First-principles data

When the recoil ejection of HfCl3 from the surface of amorphous HfO2 with 6.7 OH per nm², then modified (added HCl: 5.0 per nm²) (whole-group outward normal kick of HfCl3 (shared ligands counted), surface bonds 4 Hf-O + 1 Cl-Hf, Hf depth 1.85 Å below the highest atom, 1.19 nm² cell at 0 K) is calculated with r2SCAN (remark: not checked against measurements; a learned potential made the glass), the energy to remove a neutral HfCl3 fragment to infinity without any relaxation is 14.01 eV.

When a Sb atom (in C4H10O2Sb; bonded to 2 O, and to O of the surface) of the adsorbed product of the step O-H* + Sb(OEt)3 → O-Sb(OEt)2* + EtOH on (101) surface of α-cristobalite SiO2 with a single-silanol density of 4.9 nm⁻² (surface concentration Γ = 0.61 nm⁻²) is calculated with r2SCAN ΔSCF on r2SCAN+rVV10 geometries (remark: its lab check passed, but had no case like this; its calibration, in a metal, may not carry over; the product may have lower forms; less sure, as electrons probably drifted into a level that the hole pulls down), the Sb 3d5/2 BE (vs. E_vac of the adsorbate-free surface, one-point calibration to experiment) is 536.12 eV.